Calculated properties

Crystal & Space group & Case & Functional & E$_{vac}$ − E$_F$ [eV] \\
\hline
TbRh2Si2 & I4/mmm & (103) surface & r²SCAN & 4.20 \\